DFT results

Within r2SCAN meta-GGA, BaHfWO6 [P-1] is found to have a cell volume per atom of 16.1 Å³/atom.